First-principles data

* bare amorphous HfO$_{2}$ surface, reaction [C6H5N]H* + Hf(NMe2)4 → [C6H5N]Hf(NMe2)3* + HNMe2 (Hf(NMe2)4 = tetrakis(dimethylamido)hafnium) at a full inhibitor layer of aniline (bound by aniline → C6H6N* + H*; 1.7 per nm²), 1.19 nm² periodic slab, gas held at 10 Pa: transition-state theory on optB88-vdW//r2SCAN+rVV10 (remark: not checked against measurements; one patch of a glass that a learned potential made; with estimated vibrations) log10 of the net rate per site in s⁻¹ at 150 °C, ignoring competing reactions -10.7, log10 of the net rate per site in s⁻¹ at 250 °C, ignoring competing reactions -8.2, log10 of the net rate per site in s⁻¹ at 350 °C, ignoring competing reactions -7.9
* clean W(110) surface, reaction Hf(NMe2)4 → C8H23HfN4* + H* (by C-H scission; Hf(NMe2)4 = tetrakis(dimethylamido)hafnium) at a full inhibitor layer of imidazole (bound by imidazole → C3H3N2* + ½ H2; 6.1 per nm²), less one molecule per cell,, 1.48 nm² periodic slab, gas held at 10 Pa: transition-state theory on r2SCAN+rVV10 (remark: not checked against measurements; a product has no bond to the surface, and might desorb; assumes that the H is carried off; the inhibitors move aside, over an unknown barrier; with estimated vibrations) log10 of the net rate per site in s⁻¹ at 150 °C, ignoring competing reactions -12.1, log10 of the net rate per site in s⁻¹ at 250 °C, ignoring competing reactions -11.1, log10 of the net rate per site in s⁻¹ at 350 °C, ignoring competing reactions -10.4
* clean TiN(100), reaction Mo(CO)6 → Mo(CO)5* + CO* at a full inhibitor layer of hexanethiol (bound by HexSH → C6H13S* + ½ H2; 5.6 per nm²), less one molecule per cell,, 1.78 nm² periodic slab, gas held at 10 Pa: transition-state theory on optB88-vdW//r2SCAN+rVV10 (remark: not checked against measurements; from a constrained structure, not a true saddle; the final products' energy is unknown; with estimated vibrations) log10 of the net rate per site in s⁻¹ at 150 °C, ignoring competing reactions -73.1, log10 of the net rate per site in s⁻¹ at 250 °C, ignoring competing reactions -59.5, log10 of the net rate per site in s⁻¹ at 350 °C, ignoring competing reactions -50.3
* clean Ru(0001) surface, reaction Hf(NMe2)4 → C8H23HfN4* + H* (by C-H scission; Hf(NMe2)4 = tetrakis(dimethylamido)hafnium) at a full inhibitor layer of phenol (bound by phenol → C6H5O* + ½ H2; 2.5 per nm²), 1.57 nm² periodic slab, gas held at 10 Pa: transition-state theory on rev-vdW-DF2//r2SCAN+rVV10 (remark: not checked against measurements; assumes that the H is carried off; with estimated vibrations) log10 of the net rate per site in s⁻¹ at 150 °C, ignoring competing reactions -7.3, log10 of the net rate per site in s⁻¹ at 250 °C, ignoring competing reactions -7.2, log10 of the net rate per site in s⁻¹ at 350 °C, ignoring competing reactions -7.1
* amorphous SiO$_{2}$ with adsorbed O-Mo(PhEt)(PhEt·H)* (OH density 4.1 per nm²) from the addition of bis(ethylbenzene)molybdenum to O-H* with no gas-phase byproduct, reaction Mo(PhEt)(PhEt·H)* + H2 → Mo(PhEt·H)(H2)* + PhEt (with the co-reactant's H-H bond parted), 1.45 nm² periodic slab, gas held at 10 Pa: transition-state theory on HSE06-D3(BJ)//r2SCAN+rVV10 (remark: not checked against measurements; a lower path may exist; a structure isn't fully relaxed; one patch of a glass that a learned potential made; the adsorbed product is no minimum; the precursor's own reaction is doubtful; the slab has a lower form) log10 of the net rate per site in s⁻¹ at 450 °C, ignoring competing reactions -6.3